Calculated properties

According to r2SCAN, Ni2CoSe4 (P-1) has a volume of 16.9 Å³/atom.
At the r2SCAN+U level, CrWF6 (R-3) shows a magnitude of the spin contribution to the chromium magnetic moment in the presence of SOC of 2.36 μ_B and a magnitude of the spin contribution to the tungsten magnetic moment in the presence of SOC of 1.49 μ_B.
At the r2SCAN level, ordered Zr0.5Ti0.5Fe (Fm-3m) shows a formation energy of -0.08 eV/atom.
According to r2SCAN, MgAg8 (I4/mmm) has an elastic stiffness C11 of 149 GPa, an elastic stiffness C12 of 55.1 GPa, an elastic stiffness C13 of 86.2 GPa, an elastic stiffness C33 of 117 GPa, an elastic stiffness C44 of 44.6 GPa and an elastic stiffness C66 of 14.5 GPa.
According to r2SCAN, Ti4CuC2 (Cmcm) has a Ti-3d N(EF) per eV per Ti atom of 0.74, a Cu-3d N(EF) per eV per Cu atom of 0.18 and a C-2p N(EF) per eV per C atom of 0.075.
At the r2SCAN level, Fe3SnGe2 (P6/mmm) shows a Fe 3d orbital occupancy per atom of 6.8, a Fe 3d-band center vs. EF (occupied states) of -2.90 eV, a Sn 5s orbital occupancy per atom of 1.5, a Sn 5s-band center vs. EF (occupied states) of -8.14 eV, a Sn 5p orbital occupancy per atom of 2.7 and a Sn 5p-band center vs. EF (occupied states) of -3.62 eV.
At the r2SCAN+U level, Rb3Hg2NiF9 (P-3m1) shows a formation energy of -2.34 eV/atom.
At the r2SCAN level, NiRuRh (Imm2) shows a Ni 3d orbital occupancy per atom of 8.8, a Ni 3d-band center vs. EF (occupied states) of -1.99 eV, a Ru 4d orbital occupancy per atom of 7.2, a Ru 4d-band center vs. EF (occupied states) of -3.28 eV, a Rh 4d orbital occupancy per atom of 8.2 and a Rh 4d-band center vs. EF (occupied states) of -3.48 eV.